Calculated properties

orthorhombic scandium(III) telluride in Immm, orthorhombic by r2SCAN+rVV10 => band-gap shift per unit pressure -101 meV/GPa, theoretical V(dE_g/dV) 3.78 eV, theoretical logarithmic volume derivative of the minimum direct bandgap 0.40 eV, bulk modulus of elasticity 37.4 GPa